Simulation summary

HSE06 + SOC run on GaAs/In0.375Al0.3125Ga0.3125P on GaAs(001) finished: band offset CBM(In₀.₃₇₅Al₀.₃₁₂₅Ga₀.₃₁₂₅P) − CBM(GaAs) = 0.230 eV